DFT results

Q: What does DFT (PBEsol) give for the (001) surface plane of Cs3H2F (Immm) (13.0 Å thick layer)?
A: The IP is 2.92 eV.